At the PBE level, ordered Ti₀.₅Zr₀.₅N (space group P4/mmm, #123) shows a lowest ω_opt(Γ) (< 0 if imaginary) of 216.6 cm^-1.
At the PBEsol level, stannite-type Cu₂HgSiTe₄ (-3.6% equibiaxial strain in (001), other strain components zero) shows a lowest ω_opt(Γ) (< 0 if imaginary) of 27.77 cm^-1.